Simulation summary

* K3NaH4 in Pm-3m: DFT-LDA (remark: doubtful: the cell and its end members may not have kept one structure) energy relative to the composition-weighted average of KH and NaH in their Fm-3m forms 34.21 meV atom⁻¹